Simulation summary

r2SCAN predicts that rhombohedral Sc₆ReO₁₂ (R-3) has a largest spin moment on one atom of 0.536 μB.
PET-OMat-S (machine-learned potential) predicts that a (110) slab of tetragonal Zr₄CoAg (P4/mmm) (9.0 Å thick film) has a surface energy of 1.45 J/m².
PBEsol gives monoclinic Sr₂Bi₂O₂S₃ (C2/m) a formation energy of -1.58 eV per atom.
r2SCAN predicts that the Pt_In⁰ defect in rhombohedral SrPtAuIn (R3m) (32 atoms per supercell) has a mean outward shift of the defect site's first shell of neighbours of -0.037 Å and a largest shift of a host atom of 0.145 Å.
HSE06 gives the Pt_Bi defect in rhombohedral BiAlO₃ (R3c) (1-in-8 replacement) a substitution energy of 3.94 eV.
r2SCAN predicts that a neutral Ca-on-Pd antisite in CaPdGa2Ge (I4mm) (25-atom cell, from the pure elements) has a formation energy of 2.73 eV.
r2SCAN+rVV10 gives a neutral S vacancy (site 4 of 6) in a sheet of TiSnS3Se (36-atom cell, from the pure elements) (remark: doubtful: it includes the strain energy of another functional's geometry) a formation energy of 1.83 eV.
PBEsol predicts that triclinic La₄RuGa₂ (P1) has a lattice constant a of 7.148 Å, a lattice constant b of 7.720 Å and a lattice constant c of 7.765 Å.
r2SCAN+rVV10 predicts that the Ga_Sn defect in tetragonal Sr₂SnO₄ (P4₂/ncm) (1-in-4 replacement) has a net spin moment of the cell of 1 μB and a largest spin moment on one atom of 0.246 μB.
PBEsol gives hexagonal La₂AuZnSi₂ (P-6m2) a calculated band gap of 0.00 eV.
PBEsol gives a neutral O vacancy in Nb5Pt3O (P63/mcm) (36-atom cell, from the pure elements) (remark: doubtful) a formation energy of 4.37 eV.
SevenNet-l3i5 (machine-learned potential) gives Sc2SbS (R-3m) a lowest optical phonon at the zone centre (negative if imaginary) of 102.9 cm⁻¹.
BLYP predicts that a (0001) slab of hexagonal PtCu₃ (P6₃/mmc) (10.6 Å thick film) has a work function of 4.84 eV.
HSE06 gives a (001) slab of cubic ZnO₂ (Pa-3) (4.9 Å thick film) a surface energy of 0.60 J/m².
HSE06 gives the Cr_Mn defect in cubic TiW₂Mn (F-43m) (1-in-8 replacement) a density of states within about 0.4 eV of the Fermi level of 0.637 states/eV per atom.
optB88-vdW gives the Hᵢ⁰ defect in rhombohedral Zr₃Mo₃N₄ (R32) (40 atoms per supercell) a density of states within about 0.4 eV of the Fermi level of 0.522 states/eV per atom.
r2SCAN predicts that Mn5Fe3Co4Sn2Si2 (I-42m) (remark: doubtful: it includes the strain energy of another functional's geometry) has a formation energy of -0.02 eV per atom.
r2SCAN predicts that the Te_Zn⁰ defect in orthorhombic CdZnSeTe (I2₁2₁2₁) (32 atoms per supercell) has a mean outward shift of the defect site's first shell of neighbours of 0.303 Å and a largest shift of a host atom of 0.714 Å.
HSE06 predicts that a (10-11) slab of trigonal Ti₂N (P-31m) (9.7 Å thick film) has a work function of 2.89 eV.
r2SCAN predicts that a (11-20) slab of rhombohedral KRhTe₂ (R3m) (8.2 Å thick film) has an electron affinity of 3.31 eV.
r2SCAN gives TaNb2MoCo12 (I4mm) a density of states within about 0.4 eV of the Fermi level of 0.800 states/eV per atom.
LDA gives a neutral In-on-P antisite (site 4 of 4) in In7P4As2Sb (Cm) (42-atom cell) a largest spin moment on one atom of 0.000 μB.
LDA predicts that tetragonal CoIn₃ (P4₂/mnm) (remark: doubtful: the average over energy may be far from the value at the Fermi level itself, and can even change the other way) has a density of states within about 0.4 eV of the Fermi level of 0.479 states/eV per atom.
HSE12s gives Pd7Ag6 (R-3m) a calculated band gap of 0.00 eV.